Computed values

Formula  System  Theory  Remark  Optical permittivity perpendicular to c  Optical permittivity along c
calcium- and hafnium-codoped wurtzite AlN, with 8.33% and 8.33% of cation sites occupied, respectively  film orientation (0001), 0% biaxial strain, Al₄₀Ca₄Hf₄N₄₈ simulation cell, one quasi-random structure  r2SCAN meta-GGA  the same calculation in r2SCAN+rVV10 missed its lab check  4.58  4.80